## RuO3 adsorbed on Ru(0001) precovered with 15.7 Si per nm², 1.02 nm² cell
rev-vdW-DF2 results
remark: the surface itself rearranges; an adsorbed state may be short-lived; the layer is metastable
shortest bond from adsorbate Ru to surface Si: 2.14 Å
shortest bond from adsorbate O to surface Si: 1.73 Å
longest Ru-O bond length within the adsorbate: 2.21 Å

## isolated neutral Si–Ca diatomic system, Φ = V/V_C, with V_C the bare-nucleus Coulomb repulsion, lowest electronic state found
scalar-relativistic r2SCAN results
remark: not checked against measurements
screening function (1.6 Å apart): 0.00251
screening function (1.8 Å apart): 0.00122
screening function (2 Å apart): 0.000368
screening function (2.2 Å apart): -0.000303
screening function (2.4 Å apart): -0.000907

## Al3Sc (Pm-3m), Cu3Au-type (L1_2), tensile loading in the [110] direction, zero transverse and shear stresses
r²SCAN results
shortest Al-Al distance (among the unstrained crystal's neighbours, at the highest stress): 2.82 Å
longest Al-Al distance (among the unstrained crystal's neighbours, at the highest stress): 3.39 Å
shortest Al-Sc distance (among the unstrained crystal's neighbours, at the highest stress): 2.82 Å
longest Al-Sc distance (among the unstrained crystal's neighbours, at the highest stress): 3.39 Å

## a-Al2O3 (F coverage: 7.2 nm⁻²), MoF6 adsorbed, 1.11 nm² periodic slab model
HSE06-D3(BJ)//r2SCAN+rVV10 results
remark: not checked against measurements; a lower, reacted state exists; includes a rearrangement of the surface; one patch of a glass that a learned potential made; the slab has a lower form
molecular adsorption energy (negative if bound): -2.02 eV

## rutile SnO2 (P42/mnm), Zn on Sn's site, charge -2, atom: Sn with 6 O at 2.01 to 2.10 Å, 3.1 Å from the defect
HSE06 ΔSCF on r2SCAN geometries results
remark: such values missed their lab check, which had only other elements
core-level Sn 3d binding-energy shift (relative to the perfect crystal): -0.99 eV

## clean surface of InGaZnO4 in the amorphous phase, surface O atom (bonded to H and 2 Ga; donating an H bond to O; 0.3 Å below the adsorbate-free surface's top heavy atom) beside reacted H2O2 (split into HO2 (on Zn) and H (on O)), adsorbed at a surface density of 0.86 × 10¹⁴ per cm²
HSE06 ΔSCF on r2SCAN+rVV10 geometries results
remark: its lab check passed, but had no case like this; one small patch, and a learned potential made the glass; other products may be lower
core-level O 1s binding energy (from the vacuum level of the adsorbate-free surface, calibrated to one measured line): 538.54 eV
core-level O 1s binding-energy shift (relative to the substrate's own line): 2.49 eV

## dissociative attachment process e + CH2Br2 → Br⁻ + CH2Br in the gas phase
CCSD(T)//ωB97X-D3(BJ) results
remark: not checked against measurements
thermochemical threshold energy at 0 K: -0.55 eV

## zinc-blende InP, substitutional tantalum impurity at the indium site (Ta_In), net charge +2 e
r²SCAN results
displacement of Ta from the lattice site: 0.01 Å

## DB_N (back bonds to two Ga and one Al) near the interface of Al2O3 with (0001)-oriented Al0.25Ga0.75N, 1.1 Å into the Al0.25Ga0.75N from interface 2, the N face, (000-1), of Al0.25Ga0.75N against Al2O3, total charge 0, reaction: N-H + H′2 → N-H′ + HH′
HISS results
remark: one path at one site in one model; not checked against measurements
energy of the initial state relative to the neutral passivated site alone and H2 in the gas: 1.36 eV
energy of the transition state relative to the neutral passivated site alone and H2 in the gas: 4.27 eV
energy of the final state relative to the neutral passivated site alone and H2 in the gas: 1.36 eV

## V_O–F complex near the a-Al2O3/bixbyite In2O3(001) interface, 5.2 Å from interface 1 on the amorphous Al2O3 side
HISS results
remark: one site in one model; a nearby site is lower; a lower state of another sort isn't counted; a lower structure may be missing; includes a wider rearrangement of the stack; not checked against measurements
binding energy (positive if bound) relative to a free F atom (Fermi level at the VBM of bixbyite In2O3): 4.70 eV
binding energy (positive if bound) relative to a free F atom (Fermi level at mid-gap of bixbyite In2O3): 6.47 eV

## α-cristobalite SiO2(101) with 2.4 OSiMe3 and 2.4 OH per nm², etch step (*O)Si(CH3)3 + HI(g) → (*O)SiI(CH3)2 + CH4(g) (HI replacing CH3), 1.63 nm² cell
transition-state theory on rev-vdW-DF2//r2SCAN+rVV10 results
remark: r2SCAN+rVV10 missed its lab check on barriers
log10 of the rate of crossing the barrier in s⁻¹ (from the gas at 1 Torr, per free site, 25 °C): -20.2
log10 of the rate of crossing the barrier in s⁻¹ (from the gas at 1 Torr, per free site, 250 °C): -10.8
log10 of the rate of crossing the barrier in s⁻¹ (from the gas at 1 Torr, per free site, 600 °C): -5.7
log10 of the rate constant of crossing the barrier in s⁻¹ (from the adsorbed state, 25 °C): -12.7

## aqueous reaction H7FO12Si8 (SMILES F[Si]12O[SiH]3O[SiH]4O[SiH]5O[SiH](O3)O[SiH](O[SiH](O5)O[SiH](O4)O1)O2) + H2O → H9FO13Si8 (SMILES O[SiH]1O[SiH]2O[SiH]3O[SiH](O1)O[SiH]1O[SiH](O3)O[SiH](O2)O[Si](O)(F)O1), 1 M in pure H2O, no dissociation, no explicit solvent waters
PBE0-D3(BJ)/SMD//B3LYP-D4 results
remark: checked against only a few measurements
Gibbs energy of reaction at 25 °C: 16.9 kJ/mol

## gaseous (CH2SiH2)3, name: 1,3,5-trisilacyclohexane
binary-encounter-Bethe (BEB) theory on Hartree-Fock orbitals with an ωB97M-V threshold results
peak total electron-impact ionization cross section: 19.2 Å²

## CaF2 (Fm-3m), (111) surface, fluorite-type structure, 15.7 Å slab, relaxed in the 1×1 cell, cut between atomic planes 1.57 Å apart, with F outermost on both sides
r²SCAN results
remark: may be a surface state
depth of the highest filled level below the vacuum level: 8.50 eV

## gas-phase ligand exchange Rh(C2H4)2Cp + AlH3 → RhH(C2H4)2 + AlH2Cp
ωB97X-D3(BJ) results
reaction entropy at 298 K and 1 bar: 41.2 J/(mol K)
zero-point contribution to the reaction enthalpy: 0.0 kJ/mol

## R-type WS2 homobilayer switching from AbA BcB to AbA CaC stacking by interlayer sliding, biaxially strained by -1%, stacking written from the bottom layer up, anion sites capitalized
r2SCAN+rVV10 results
remark: this method missed its lab check
width of a shear domain wall (Frenkel-Kontorova model): 4.70 nm